Al2Sn2Si2O11 (P-1) by optB88-vdW (remark: doubtful: it includes the strain energy of another functional's geometry) → excess enthalpy over a mechanical mixture of P-1 Al2Si4O11 and P-1 Al2Sn4O11 120.7 meV/atom
Sn3Al2SiO11 (No. 1) by optB88-vdW (remark: doubtful: it includes the strain energy of another functional's geometry) → excess enthalpy over a mechanical mixture of P-1 Al2Si4O11 and P-1 Al2Sn4O11 174.7 meV/atom